First-principles data

The reaction O-SiH3* + N2H4 → O-SiH2(NHNH2)* + H2 (co-reactant's ligand exchange; following O-H* + SiH3(NiPr2) → O-SiH3* + HNiPr2; the grafted Si is bonded to one O of the surface) on SiO2(101) surface (α-cristobalite) bearing 4.9 OH/nm² as single silanols (1.63 nm² supercell) was studied in transition-state theory on ωB97M-V//r2SCAN+rVV10 with a CCSD(T) cluster correction (remark: r2SCAN+rVV10 missed its lab check on barriers; a higher saddle may lie on the way), where its log10 of the rate constant of crossing the barrier in s⁻¹ (from the adsorbed state, 300 °C) equals -1.2 and its log10 of the rate constant of crossing the barrier in s⁻¹ (from the adsorbed state, 400 °C) equals 0.7.
The etch step (*Si)SiCl3 → *SiCl + SiCl2(g) (SiCl2 leaving) on Si(111) terminated with one H per outermost Si atom (1.15 nm² supercell) was studied in transition-state theory on r2SCAN+rVV10 (remark: this method missed its lab check on barriers), where its log10 of the rate constant of crossing the barrier in s⁻¹ (25 °C) equals -19.1, its log10 of the rate constant of crossing the barrier in s⁻¹ (250 °C) equals -5.2 and its log10 of the rate constant of crossing the barrier in s⁻¹ (600 °C) equals 2.2.
Within transition-state theory on RPBE//r2SCAN+rVV10, the reaction SiH2Cl* → SiH2* + Cl* (decomposition of an adsorbed fragment; the group's Cl moves to a surface Si atom that is three or more bonds from its site, and its Si atom bonds to a surface Si atom that is two bonds from its site) at the two atoms of one dimer (Si-SiH2Cl and Ge-Cl) on Si(001)-(2×1) with no spectator adsorbates around the reaction site (2.36 nm² supercell) (remark: r2SCAN+rVV10 missed its lab check on barriers; a lower path may exist; a state with two lone dangling bonds may have a lower, spin-polarized form) is found to have a log10 of the rate constant of crossing the barrier in s⁻¹ (400 °C) of 5.8, a log10 of the rate constant of crossing the barrier in s⁻¹ (600 °C) of 7.1, a log10 of the rate constant of crossing the barrier in s⁻¹ (800 °C) of 8.0 and a log10 of the rate constant of crossing the barrier in s⁻¹ (1000 °C) of 8.6.
The etch step (*N)2(*NH)SiF + HF(g) + HF(g) → (*N)2SiF2···*NH2 + HF(g) (HF adding across the Si-N back bond (to *NH), with a second HF as the proton's relay) on β-Si3N4(0001) slab capped with 6.0 OH/nm² and 6.0 NH/nm² (cell area 1.50 nm²) was studied in transition-state theory on rev-vdW-DF2//r2SCAN+rVV10 (remark: r2SCAN+rVV10 missed its lab check on barriers; a higher saddle may lie on the way; the products lie above the transition state; the surface is metastable, as it has a lower form), where its log10 of the rate constant of crossing the barrier in s⁻¹ (from the adsorbed state, 25 °C) equals -0.8, its log10 of the rate constant of crossing the barrier in s⁻¹ (from the adsorbed state, 250 °C) equals 4.4 and its log10 of the rate constant of crossing the barrier in s⁻¹ (from the adsorbed state, 600 °C) equals 7.1.
The reaction Ge2H6(g) → GeH3* + GeH3* (dissociative adsorption; GeH3 goes to the Ga atom and GeH3 to the Si atom) at the two atoms of one dimer (bare Si and bare Ga) on otherwise H-terminated Si(001)-(2×1) (2.36 nm² supercell) was studied in transition-state theory on r2SCAN+rVV10 (remark: this method missed its lab check on barriers), where its log10 of the rate constant of crossing the barrier in s⁻¹ (from the adsorbed state, 800 °C) equals 10.0 and its log10 of the rate constant of crossing the barrier in s⁻¹ (from the adsorbed state, 1000 °C) equals 10.5.
Within transition-state theory on HSE06-D3(BJ)//r2SCAN+rVV10, the etch step *Hf + *OH + HF(g) + HF(g) → *Hf-F + HF(g) + H2O(g) (HF turning OH into H2O, with a second HF as the proton's relay) on hydroxylated monoclinic HfO2(-111), with 2.3 terminal OH, 2.3 bridging OH and 2.3 H2O per nm² (1.31 nm² cell) (remark: not checked against measurements; a barrierless path may exist; a higher saddle may lie on the way; a lower path may exist; the products lie above the transition state; the saddle covers only a later part of the step) is found to have a log10 of the rate constant of crossing the barrier in s⁻¹ (from the start of the path, 25 °C) of 11.8.
The reaction O-H* + MoO2Cl2 → O-MoO2Cl* + HCl (first ligand exchange) on hydroxylated m-ZrO2(001) (7.5 bridging OH nm⁻²) (1.07 nm² supercell) was studied in transition-state theory on r2SCAN+rVV10 (remark: this method missed its lab check on barriers), where its log10 of the rate constant of crossing the barrier in s⁻¹ (from the adsorbed state, 100 °C) equals -8.5, its log10 of the rate constant of crossing the barrier in s⁻¹ (from the adsorbed state, 200 °C) equals -3.7, its log10 of the rate constant of crossing the barrier in s⁻¹ (from the adsorbed state, 300 °C) equals -0.6 and its log10 of the rate constant of crossing the barrier in s⁻¹ (from the adsorbed state, 400 °C) equals 1.6.
The reaction CH3* → CH2* + H* (decomposition of an adsorbed fragment; the group's H moves to a surface Si atom that is two bonds from its site) at two neighbouring top atoms (Si-CH3 and bare Si) on 4H-polytype SiC(0001) otherwise covered by H (0.98 nm² supercell) was studied in transition-state theory on rev-vdW-DF2//r2SCAN+rVV10 (remark: r2SCAN+rVV10 missed its lab check on barriers), where its log10 of the rate constant of crossing the barrier in s⁻¹ (1100 °C) equals 8.6, its log10 of the rate constant of crossing the barrier in s⁻¹ (1350 °C) equals 9.3 and its log10 of the rate constant of crossing the barrier in s⁻¹ (1600 °C) equals 9.8.